Computed values

At the r2SCAN meta-GGA level, TiMoN2 (P63/mmc) shows a lowest Γ-point phonon frequency excluding acoustic modes (imaginary reported as negative) of 128.8 cm^-1.